DFT results

Formula & Symmetry & Case & Theory & N(E) within ~0.4 eV of E$_F$ [states/eV per atom] \\
\hline
La9Al3N2 & P-3m1 & Ga substituting for Al (site 2 of 2), 1 in 6 & r2SCAN & 0.808 \\
HfCoAl & P31m & neutral Hf-on-Co antisite (9-fold site), 27-atom cell & PBEsol & 0.659 \\
Pt$_5$TlAs & P4/mmm, No. 123 & - & LAK & 0.216 \\
Hf$_2$Mn$_3$Ga & R$\bar{3}$m, No. 166 & - & HSE06 & 0.537 \\
B1 indium phosphide & - & - & HSE03 & 0.425 \\
Y$_3$PtAu$_2$In$_3$ & P31m, No. 157 & neutral Y-on-In antisite, 27-atom supercell & HSE06 & 0.419 \\
HfAu$_5$Zn$_4$ & P4/mmm, No. 123 & Ga dopant on a Zn site (site 1 of 2), 1 of 16 replaced & BEEF-vdW & 0.388 \\
Mg$_4$Pt$_2$InAl & P$\bar{6}$m2, No. 187 & Cd dopant on an In site, 1 of 4 replaced & r2SCAN & 0.317 \\